Calculated properties

Crystal  Space group  Theory  E_coh (RPA) [eV/atom]  RPA formation energy [eV/atom]
hexagonal magnesium boron nitride  P63/mmc  the RPA on formation and cohesion (on r2SCAN's orbitals)  4.44  -1.01